Simulation summary

Formula; Symmetry; Case; Method; Remark; Formation energy per atom [eV atom⁻¹]; measured
SrN6; P21/m; -; PET-OMat-S (machine-learned potential); -; -0.27; SrN6 (Fddd): formation enthalpy 7.2 kJ/mol, or 0.0107 eV/atom (298 K)
MnPt4Co5; #83; -; SevenNet-0 (machine-learned potential); -; -0.09; -
BiSbTe3; #160; -; HSE06; doubtful: it includes the strain energy of another functional's geometry; 0.06; -
NpAlGa; P6/mmm; P6/mmm order with 20% unlike pairs; PBEsol; -; -0.04; -
In4AlN3As2; Cm; -; HSE06; -; -0.12; -
Zr8In4Al3Ga; #139; -; WC; doubtful: it includes the strain energy of another functional's geometry; -0.45; -
YPd2Al3; #191; -; r²SCAN-L; -; -0.85; -
Hf3TaBi2As2; #156; -; r²SCAN+SOC; -; -0.51; -
Hf2Co; #140; -; PET-OMat-S (machine-learned potential); -; -0.31; -
La2CoLiC; #123; -; r²SCAN+rVV10; -; -0.12; -
Mg2HgZn2S5; #119; -; r²SCAN+D4; doubtful: it includes the strain energy of another functional's geometry; -1.13; -
Ge3InO; #63; -; MACE-MPA-0 (machine-learned potential); -; -0.15; -